First-principles data

## RbInP (No. 12), neutral V_In, 36 atoms per supercell, pure elements as reference
SevenNet-0 (machine-learned potential) results
defect formation energy: 1.50 eV

## Sc₄Ru₃Ga (No. 166), neutral V_Sc (next to 1 Ga, 7 Ru and 6 Sc), 32 atoms per supercell, pure elements as reference
hybrid DFT (HSE06) results
remark: doubtful: it includes the strain energy of another functional's geometry
defect formation energy: 2.64 eV

## Mg₂YAg (No. 216), neutral Y_Mg (next to 4 Mg and 4 Y), 32 atoms per supercell, pure elements as reference
MS-PBEl results
remark: doubtful: it includes the strain energy of another functional's geometry
defect formation energy: 0.99 eV

## SrPd₄Bi₂ (No. 140), neutral Bi_Pd, 28 atoms per supercell, pure elements as reference
hybrid DFT (HSE06) results
remark: doubtful: it includes the strain energy of another functional's geometry
defect formation energy: 1.26 eV